DFT results

Within r2SCAN, orthorhombic YBO3(110) (space group Pnma) is found to have a γ_surf of 0.29 J/m². hexagonal Mn2Fe3Ge(11-20) (space group P63/mmc) was studied in r2SCAN, where its γ_surf equals 1.66 J/m². monoclinic GeTeSe(10-2) (space group P21/m) was studied in r2SCAN+rVV10, where its γ_surf equals 0.29 J/m². Within r2SCAN, cubic LiHfPtAl(110) (space group F-43m) is found to have a γ_surf of 1.93 J/m². The (111) surface of Ti2VGa (space group F-43m) was studied in r2SCAN, where its γ_surf equals 1.89 J/m². rhombohedral Na5PI2(10-11) (space group R-3m) was studied in r2SCAN, where its γ_surf equals 0.23 J/m². monoclinic Hg3Cd4Te6I2(110) (space group Cm) was studied in r2SCAN (remark: may be polar), where its γ_surf equals 0.20 J/m². Within r2SCAN, cubic Hf3P4(411) (space group I-43d) is found to have a γ_surf of 1.15 J/m². orthorhombic MgNiMnO4(010) (space group Cmmm) was studied in r2SCAN+U, where its γ_surf equals 1.23 J/m². The (010) surface of As2Te3 (space group P21/c) was studied in r2SCAN+rVV10, where its γ_surf equals 0.20 J/m². Within r2SCAN, tetragonal Fe2Co4AlGe(100) (space group P4/mmm) is found to have a γ_surf of 2.33 J/m². The (111) surface of Ca3Zn3Sc2S9 (space group C2/c) was studied in r2SCAN (remark: perhaps lowered by a distortion), where its γ_surf equals 0.58 J/m².